Computed values

* In₂AlP₂As (P3m1): PBE0@PBE theoretical Eg 1.72 eV